transition-state theory on r²SCAN+rVV10 run on borophosphosilicate glass with three B and two P to 14 Si (modelled as Si28B6P4O75), reaction B-O + HBr → B-Br + H-O of one molecule with one B-O bond, at one 1.36 Å bond picked as typical, with the attacked B bonded to 3 O, and the leaving O to 1 B and 1 Si at an angle of 137° to the bond (remark: not checked against measurements; the glass is a bond-switching model; the attacked bond doesn't fully break; no tunnelling or back reaction) finished: common logarithm of the preexponential factor A in s⁻¹ (T = 25 °C, zero-point contribution included) = 13.7, log10(k/s⁻¹) at 400 °C, with the molecule already next to the bond = 5.5, log₁₀ k_eff (effective rate per bond in s⁻¹, equilibrium with 1 bar gas, 400 °C) = -3.5, common logarithm of the preexponential factor A in s⁻¹ (T = 400 °C, zero-point contribution included) = 13.2, log10(k/s⁻¹) at 900 °C, with the molecule already next to the bond = 8.6, log₁₀ k_eff (effective rate per bond in s⁻¹, equilibrium with 1 bar gas, 900 °C) = 0.4
transition-state theory on r²SCAN+rVV10 run on hydrogenated a-SiC containing 42 atom % H (Si₄₀C₄₄H₆₀ supercell), reaction Si-Si + CH3OH → Si-OCH3 + H-Si of one molecule with one Si-Si bond, d(Si–Si) = 2.39 Å, site selected for a low-lying TS, attacked Si (2 C + 2 Si), leaving Si (1 H + 2 C + 1 Si, at 98°, 116° and 116° to the bond) (remark: not checked against measurements; the glass is a bond-switching model; no tunnelling or back reaction) finished: common logarithm of the preexponential factor A in s⁻¹ (T = 25 °C, zero-point contribution included) = 14.3, log10(k/s⁻¹) at 400 °C, with the molecule already next to the bond = 1.8, log₁₀ k_eff (effective rate per bond in s⁻¹, equilibrium with 1 bar gas, 400 °C) = -9.0, common logarithm of the preexponential factor A in s⁻¹ (T = 400 °C, zero-point contribution included) = 13.2, log10(k/s⁻¹) at 900 °C, with the molecule already next to the bond = 6.3, log₁₀ k_eff (effective rate per bond in s⁻¹, equilibrium with 1 bar gas, 900 °C) = -3.5